First-principles data

Within r2SCAN+rVV10, Fm-3m InTe(111) on Pnma MoO3(100) (remark: this method failed a lab check: work of separation) is found to have a separation work of 0.71 J m-2.
Within r2SCAN+rVV10 with HSE06 band edges, P4132 Ta3Al2C(100) on Pbca HfO2(010) (remark: this method failed a lab check: a barrier's change between two metals on one substrate) is found to have an n-SBH of 1.37 eV and a p-SBH of 4.64 eV.